Simulation summary

* Sr2IrGe [#38], (110)-oriented surface, d_slab = 9.5 Å: vdW-DF2 work function 3.34 eV
* K3NO3 [I4cm]: r²SCAN+D4 calculated widest gap near the Fermi level 2.400 eV, calculated gap between filled and empty levels 0.307 eV
* Mn5Co [#65]: DFT-LDA density of states within about 0.2 eV of the Fermi level 1.543 states/eV per atom, spin polarisation near the Fermi level -0.03 %, largest spin moment on one atom 0.345 μB
* RhCo3Ir5 [#44]: r²SCAN density of states within about 0.4 eV of the Fermi level 1.132 states/eV per atom, spin polarisation near the Fermi level -4.19 %, largest spin moment on one atom 1.794 μB
* Ru3Rh2CoAl6 [#71]: MS0 density of states within about 0.4 eV of the Fermi level 0.299 states/eV per atom
* CrSnO4 [#119], (100)-oriented surface, d_slab = 5.7 Å: BEEF-vdW density of states within about 0.2 eV of the Fermi level 0.314 states/eV per atom, spin polarisation near the Fermi level 100 %, largest spin moment on one atom 2.249 μB
* Ag2GeO3 [#36], (100)-oriented surface, d_slab = 14.5 Å: r²SCAN ionization potential 5.85 eV
* Y5Ir2 [#15]: v2-sregTM density of states within about 0.4 eV of the Fermi level 1.001 states/eV per atom
* nadorite (PbSbO2Cl): GGA-PBEsol formation energy -1.35 eV per atom
* La6As2SbBi3 [C2/m]: GGA-PBEsol density of states within about 0.4 eV of the Fermi level 0.237 states/eV per atom
* Ba2MgAu [P4/mmm], (110) surface, 8.5 Å film: HSE (remark: doubtful: it includes the strain energy of another functional's geometry) surface energy 0.41 J/m²
* TaNbC2 [#160], (11-20)-oriented surface, d_slab = 7.7 Å: GGA-PBEsol density of states within about 0.2 eV of the Fermi level 0.467 states/eV per atom
* CaYCu2Ga4 [#38], (010)-oriented surface, d_slab = 10.6 Å: HSE work function 3.89 eV
* AuAgIn4 [P4/mmm], Pt substituting for Ag, 1 in 4: MS1 (remark: doubtful: it includes the strain energy of another functional's geometry) substitution energy -1.40 eV
* chalcopyrite ZnSiP2 [#122], substitutional Na on the Zn site (Na_Zn), substituted fraction x = 1/8: HSE calculated widest gap near the Fermi level 1.362 eV, calculated gap between filled and empty levels 0.000 eV, net spin moment of the cell 1 μB, largest spin moment on one atom 0.108 μB [experiment: undoped ZnSiP2 (chalcopyrite, I-42d): band gap 2.1 eV]
* BaMgSnAs2 [Cmc21], (100) surface, 9.1 Å film: GGA-PBEsol calculated smallest direct gap 0.475 eV
* Ni4Au2Cu2Ag [#8]: MACE-MPA-0 (machine-learned potential) volume 13.5 Å³ per atom
* CaNi2Cu4 [I4/mmm], (100) surface, 9.3 Å film: HSE12 work function 3.95 eV
* Ti3TaS2Te5Se [#6]: r²SCAN+D3(BJ) density 6.122 g/cm³, mean distance to the nearest neighbour 2.569 Å, lattice constant a 8.936 Å, lattice constant b 3.599 Å, lattice constant c 9.334 Å, β of the conventional cell 92.89 °
* CoGe2 [C2/m], (100) surface, 7.2 Å film: DFT-LDA work function 4.55 eV
* HfSnGe2O8 [#44], (100)-oriented surface, d_slab = 9.8 Å: SG4 ionization potential 6.98 eV
* Ti2VSi6 [#21], (001)-oriented surface, d_slab = 12.9 Å: GGA-PBEsol work function 3.73 eV
* Ga4Se3S [#8], freestanding sheet, 1 monolayer: r²SCAN+D4 (remark: doubtful) ionization potential 6.18 eV
* Fr2ThI6 [#164]: r²SCAN formation energy -1.80 eV per atom
* BeAg2SiSe4 [#82]: SevenNet-l3i5 (machine-learned potential) formation energy -0.41 eV per atom
* WMoCrC3 [#174], substitutional Ti on the Cr site (Ti_Cr), substituted fraction x = 1/6: MS-B86bl density of states within about 0.4 eV of the Fermi level 0.335 states/eV per atom
* Fe5Co3NiPd [Cm]: MACE-MPA-0 (machine-learned potential) formation energy 0.02 eV per atom
* Ba3Sb2O [Pbam], Te substituting for Sb (site 2 of 2), 1 in 16: GGA-PBEsol substitution energy -0.67 eV
* CsRbSnBr6 [#216]: GW (G0W0 from PBEsol) calculated band gap 3.07 eV
* Mo2SeS3 [#6], freestanding sheet, 2-layer slab: rev-vdW-DF2 (remark: doubtful) electron affinity 4.82 eV
* Hf2Ti2SnS10 [#12]: PET-MAD-S 1.6+D3(BJ) (machine-learned potential) (remark: without LO-TO splitting) highest zone-center phonon frequency 366 cm⁻¹
* Ta4IrCo [#124], (101)-oriented surface, d_slab = 7.8 Å: GGA-PBEsol calculated band gap 0.00 eV